Computed values

NaAsS2 (P21/c) by r2SCAN -> sodium electric field gradient (V_zz) 0.65 ×10²¹ V/m², (V_xx − V_yy)/V_zz at the Na site 0.61, magnitude of the Na quadrupole coupling constant 1.64 MHz, highest pure quadrupole resonance frequency of sodium 0.869 MHz, arsenic electric field gradient (V_zz) -22.0 ×10²¹ V/m², (V_xx − V_yy)/V_zz at the As site 0.40
Li4Cr3V3O12 (P-1) by r2SCAN+U -> average Bader volume of Li 3.0 Å³, average Bader volume of Cr 7.5 Å³, average Bader volume of V 7.0 Å³, average Bader volume of O 12.9 Å³
Mg4AgZn3 (No. 166) by r2SCAN -> L* 94, a* (CIELAB colour) 2, b* value 3, CIELAB chroma C* 4
ZrNbSb (No. 62) by r2SCAN -> small-sphere absorption in water over the 400–700 nm range 14 μm²/μm³, small-sphere absorption in water over the 700–1350 nm range 5.0 μm²/μm³
Sr3FeTiO7 (No. 107) by r2SCAN -> mean local plus induced spin moment per Fe atom 3.83 μB
GeTaTe4 (No. 36) by r2SCAN+rVV10 -> DOS at the Fermi level (SOC included) 0.47 per eV per atom
Pd7SbAs2 (No. 139) by r2SCAN -> ε″ (interband, 3 eV) 9.4, ε″ (interband, 5 eV) 6.5
BaTeSe3 (No. 14) by r2SCAN+rVV10 -> theoretical SOC-corrected band gap 0.00 eV
Y2PdPt3Ga4 (No. 115) by r2SCAN -> small-sphere absorption in water over the 400–700 nm range 24 μm²/μm³, small-sphere absorption in water over the 700–1350 nm range 4.9 μm²/μm³
Sr6PdAu5 (No. 65) by r2SCAN -> g(E_F) 0.62 per eV per atom
TiBr2 (No. 186) by r2SCAN+U+rVV10 -> conduction-band density-of-states effective mass 3.7 m₀, effective conduction band density of states (300 K) 1.8e+20 cm^-3, gap to the next-higher conduction band in the same spin channel 0.00 eV, m_h* 7.4 m₀, m_dh* 18 m₀, 300 K effective density of valence-band states N_V 2e+21 cm^-3
V3Fe2Pt3 (No. 71) by r2SCAN -> elastic stiffness constant C11 256 GPa, elastic stiffness constant C12 141 GPa, elastic stiffness constant C13 171 GPa, elastic stiffness constant C22 244 GPa, elastic stiffness constant C23 164 GPa, elastic stiffness constant C33 235 GPa
InNbF6 (No. 166) by r2SCAN -> nearest-neighbour bond length d(Nb–F) 1.91 Å, nearest-neighbour bond length d(In–F) 2.91 Å
La2GaSbO7 (No. 74) by r2SCAN -> gallium electric field gradient (V_zz) -5.40 ×10²¹ V/m², (V_xx − V_yy)/V_zz at the Ga site 0.32, magnitude of the Ga quadrupole coupling constant 22.3 MHz, highest pure quadrupole resonance frequency of gallium 11.3 MHz, antimony electric field gradient (V_zz) 12.6 ×10²¹ V/m², (V_xx − V_yy)/V_zz at the Sb site 0.19
K6HgO2 (No. 162) by r2SCAN+rVV10 -> small-sphere absorption in water over the 400–700 nm range 20 μm²/μm³, small-sphere absorption in water over the 700–1350 nm range 23 μm²/μm³
Na2NiInO4 (P2/m) by r2SCAN+U -> nickel electric field gradient (V_zz) 3.89 ×10²¹ V/m², (V_xx − V_yy)/V_zz at the Ni site 0.42, magnitude of the Ni quadrupole coupling constant 15.2 MHz, highest pure quadrupole resonance frequency of nickel 7.84 MHz, indium electric field gradient (V_zz) -8.85 ×10²¹ V/m², (V_xx − V_yy)/V_zz at the In site 0.58
Mg3AgSn2 (No. 123), tin-119 Mössbauer spectra by r2SCAN -> isomer shift (IS) at the Sn site relative to CaSnO3 or SnO2 2.49 mm/s, tin quadrupole splitting Δ 0.58 mm/s, tin electric field gradient (V_zz) -7.03 ×10²¹ V/m², (V_xx − V_yy)/V_zz at the Sn site 0.00
UAsTe (No. 129) by r2SCAN+rVV10 -> shear modulus 42.7 GPa, tensile modulus 107 GPa, Poisson's ratio (μ) 0.26, density 9.46 g/cc, incompressibility K 73.6 GPa, elastic anisotropy index Aᵁ 0.41 [experiment: UAsTe (UGeTe type, I4/mmm): density 9.836 g/cm³ (X-ray diffraction)]
ScNiSi2 (Cmcm) by r2SCAN -> formation energy from the elements -0.8 eV per atom
Ti5SbP2 (No. 140) by r2SCAN -> nearest-neighbour bond length d(Ti–P) 2.48 Å, nearest-neighbour bond length d(Ti–Sb) 2.80 Å
Hf3SnN2 (P63/mmc) by r2SCAN -> ε″ (interband, 0.5 eV) 45, ε″ (interband, 0.75 eV) 43, ε″ (interband, 1 eV) 40, ε″ (interband, 1.25 eV) 32, ε″ (interband, 1.5 eV) 37, ε″ (interband, 2 eV) 27
Co3Zn4 (No. 139) by r2SCAN -> formation energy from the elements 0.0 eV per atom
Mn5As4 (I4/m) by r2SCAN -> shear modulus 27.7 GPa, tensile modulus 68.4 GPa, Poisson's ratio (μ) 0.24, density 5.90 g/cc, incompressibility K 42.8 GPa, elastic anisotropy index Aᵁ 1.1
ordered Cs0.5K0.5C2N3 (No. 15) by r2SCAN -> ΔE_hull 124 meV atom⁻¹, cohesive energy of the solid 5.19 eV per atom, density 2.27 g/cc
TaPt9Cu2 (No. 123) by r2SCAN -> ε″ (interband, 0.5 eV) 92, ε″ (interband, 0.75 eV) 69, ε″ (interband, 1 eV) 49, ε″ (interband, 1.25 eV) 39, ε″ (interband, 1.5 eV) 32, ε″ (interband, 2 eV) 37
Y5Co4Si10 (No. 127) by r2SCAN -> average Bader charge of Y 1.64 e, average Bader charge of Co -0.87 e, average Bader charge of Si -0.47 e
La2CuAg (No. 38) by r2SCAN -> formation energy from the elements -0.2 eV per atom
ErZnAsO (No. 129) by r2SCAN -> shear modulus 40.2 GPa, tensile modulus 104 GPa, Poisson's ratio (μ) 0.30, density 8.01 g/cc, incompressibility K 85.2 GPa, elastic anisotropy index Aᵁ 1.6
Zr5Fe4Co (P4/mmm) by r2SCAN -> slope of ln(magnetic moment) vs. ln(volume) 2.51, incompressibility K 132 GPa
Pt2GaGe (P21/m) by r2SCAN -> elastic stiffness constant C44 70.3 GPa, elastic stiffness constant C55 87.0 GPa, elastic stiffness constant C66 80.2 GPa, elastic stiffness constant C15 5.4 GPa, elastic stiffness constant C25 1.8 GPa, elastic stiffness constant C35 -2.5 GPa
CuSnAs (No. 156) by r2SCAN -> cell volume per atom 21 Å³/atom
Ba2Pd2Ag (Immm) by r2SCAN -> reflectance at a wavelength of 450 nm 44 %, reflectance at a wavelength of 550 nm 44 %, reflectance at a wavelength of 633 nm 46 %, reflectance at a wavelength of 650 nm 45 %